Calculated properties

We ran transition-state theory on r²SCAN+rVV10 on the reaction O-[C3H9Si]* + SiH2I2 → O-SiH2I* + [C3H9Si]I at a full inhibitor layer of (dimethylamino)trimethylsilane (bound by SiMe3(NMe2) + H* → SiC3H9* + C2H7N; 0.7 per nm²) on methylated amorphous SiO2 with 2.8 Si-CH3/nm² and 1.4 OH/nm² (model of SiOCH) (1.45 nm² supercell, gas pressure 10 Pa) (remark: not checked against measurements; one patch of a glass that a learned potential made; the slab may have a lower form; with estimated vibrations) and found that its log10 of net reaction events per site per second at 250 °C, disregarding competing reactions is -19.1, its log10 of net reaction events per site per second at 400 °C, disregarding competing reactions is -15.1 and its log10 of net reaction events per site per second at 550 °C, disregarding competing reactions is -12.5.